Computed values

## p(2×2) asymmetric-dimer reconstruction of clean Ge(100), C atom (bonded to 3 H and C; one of 2 alike) of intact adsorbed AlMe2(OiPr), areal coverage of 0.78 per square nanometer
HSE06 ΔSCF on r2SCAN+rVV10 geometries results
remark: not checked against measurements
C 1s core-level shift with respect to C bound to 3 H and one C in gas-phase dimethylaluminum isopropoxide (DMAI): -0.87 eV

## CoCl2(10-14) + 1 CoCl2 unit, reaction Co(OCH3)2* → Co(OCH3)2(g) at the added Co atom (originally bonded to 4 Cl), surface unit cell of 1.49 nm²
RPBE//r2SCAN+rVV10 results
remark: not checked against measurements; its electronic state is in doubt
ΔE_des of the etch product: 0.60 eV

## gaseous MgCpPh, name: (cyclopentadienyl)(phenyl)magnesium
G0W0@ωB97X-D3(BJ)//ωB97X-D3(BJ) results
remark: not checked against measurements
binding energy of occupied level 14, counted from the highest, with levels of like energy grouped: 18.1 eV
binding energy of occupied level 15, counted from the highest, with levels of like energy grouped: 18.8 eV
binding energy of occupied level 16, counted from the highest, with levels of like energy grouped: 22.7 eV
binding energy of occupied level 17, counted from the highest, with levels of like energy grouped: 25.7 eV
binding energy of occupied level 18, counted from the highest, with levels of like energy grouped: 27.1 eV

## Sc-doped tetragonal (P42/nmc) ZrO2 with Sc on 12.5% of cation sites and compensating vacancies on 3.12% of O sites, film constrained in plane to the (111) net of the polar phase, biaxially strained by 0%, own lowest-energy orientation, alloy modeled by one Zr28Sc4O62 SQS
PBEsol results
remark: not checked against measurements
calculated band gap (counting any defect levels): 3.92 eV

## α-quartz SiO2(0001) with 9.7 geminal silanols per nm², etch step (*O)2SiF(OH) + HF(g) + NH3(g) → (*O)SiF2(OH) + *OH + NH3(g) (HF breaking the Si-O back bond, with NH3 as the proton's relay), 1.44 nm² cell
r2SCAN+rVV10 results
remark: a proton is already shared or passed in the adsorbed state
zero-point correction to the co-adsorption energy of both molecules before reaction: 0.23 eV

## a-Ga2O3, O atom (bonded to 4 Ga; 3.78 Å from the defect) at an O vacancy holding one H (charge -1; as H on metal; the missing O was bonded to 3 Ga; nearest metals Ga at 1.9 Å, Ga at 2.0 Å, Ga at 2.2 Å, Ga at 3.0 Å and Ga at 3.2 Å)
LAK on r2SCAN geometries results
remark: such values missed their lab check; a learned potential made the glass; metals trap two of the electrons
oxygen-17 quadrupolar coupling C_Q: -2.71 MHz

## clean monoclinic HfO2(-111) surface, ligand transfer O* + WOF4 → O-WOF3* + F*, which hands F to a top Hf atom (originally bonded to 6 O), surface unit cell of 1.31 nm²
r2SCAN+rVV10 results
remark: the saddle covers only part of the step; the saddle may be that of another motion
zero-point energy correction to the activation barrier, relative to the adsorbed state: 0.01 eV
difference in zero-point vibrational energy between the transition state and the separated reactants: 0.04 eV

## hydroxylated α-Al2O3(0001), with 15.3 bridging OH per nm², N atom (in a molecule with no bond to the surface; bonded to 3 C; one of 2 alike) of intact adsorbed 1,3-dimethylimidazol-2-ylidene, coverage 0.73 per nm²
HSE06 ΔSCF on r2SCAN+rVV10 geometries results
remark: not checked against measurements
core-level N 1s binding-energy shift relative to N bonded to 3 C in gaseous IMe: -0.28 eV